## cubic rocksalt (B1) ZnO doped with indium on 8.33% of the cation sites, charge-balanced by vacancies on 4.17% of the cation sites, unstressed, disorder represented by a single Zn₄₂In₄O₄₈ quasirandom cell
r2SCAN+rVV10 results
V/N_cation: 19.72 Å³